First-principles data

Compound  Case  Functional  Nearest-neighbor distance from the molecule's H to surface Ru [Å]  Height of the precursor Ta atom above the topmost heavy atom of the undisturbed layer [Å]  net charge of the adsorbed molecule by Bader charge analysis [e]
bare ruthenium(0001)  pentakis(dimethylamido)tantalum adsorbed on a full inhibitor layer of (dimethylamino)trimethylsilane (bound by SiMe3(NMe2) → SiC5H14N* + ½ H2; 1.9 per nm²), less one molecule per cell,, 1.57 nm² periodic slab model  r²SCAN+rVV10  2.44  0.4  -0.06